DFT results

Q: What does PBEsol ΔSCF on r2SCAN+rVV10 geometries give for a surface Hf atom (bonded to 6 O, and to Br of the adsorbate; 3.1 Å below the adsorbate-free surface's top heavy atom) beside reacted SiBr4 (split into Br3Si (on O) and Br (on Hf)) on amorphous HfO2 with 6.7 OH per nm² (coverage 0.84 per nm²) (remark: its lab check passed, but had no case like this; one small patch, and a learned potential made the glass; its calibration, in a metal, may not carry over; other products may be lower; less sure for a transition metal in a compound)?
A: The Hf 4f7/2 BE (vs. E$_{vac}$ of the adsorbate-free surface, one-point calibration to experiment) is 20.68 eV.